Simulation summary

GaInK2Te4 (I-4) by DFT (PBEsol) (remark: doubtful: the cell and its end members may not have kept one structure) → ΔH_mix relative to KGaTe2 (I-42d) and KInTe2 (I-42d) 1.193 meV per atom